Simulation summary

Mg2BeAs2 (P-4m2)
functional: DFT-r2SCAN
magnetic moment per atom: 0.00 μB/atom

Na5Fe6Ge2As4 (Cmm2)
functional: DFT-r2SCAN
magnetic moment per atom: 0.00 μB/atom

Ni3OsO6 (R3)
functional: r²SCAN+U
magnetic moment per atom: 0.00 μB/atom

tetragonal MgCo$_2$P$_2$ (I4/mmm)
functional: DFT-r2SCAN
magnetic moment per atom: 0.21 μB/atom

triclinic Ca$_2$Fe$_2$VO$_8$ (P1)
functional: DFT-r2SCAN
magnetic moment per atom: 0.00 μB/atom

tetragonal cobalt ferrite (CoFe$_2$O$_4$) (P4$_1$22)
functional: DFT-HSE06
magnetic moment per atom: 0.43 μB/atom
experiment: CoFe2O4 (spinel, Fd-3m): saturation moment per atom 0.529 μB (0 K)

VO (C2/m)
functional: DFT-r2SCAN
magnetic moment per atom: 0.00 μB/atom

Sr(OH)I (Pnma)
functional: r²SCAN+rVV10
magnetic moment per atom: 0.00 μB/atom

Cs4SrV2O8 (C2)
functional: DFT-PBE
magnetic moment per atom: 0.00 μB/atom

tetragonal Ti$_6$TlPbN (P4mm)
functional: DFT (LDA)
magnetic moment per atom: 0.00 μB/atom

tetragonal Rb$_2$CrH$_4$ (P4/mmm)
functional: DFT-r2SCAN
magnetic moment per atom: 0.00 μB/atom

Tl3VO4 (P41)
functional: DFT-r2SCAN
magnetic moment per atom: 0.00 μB/atom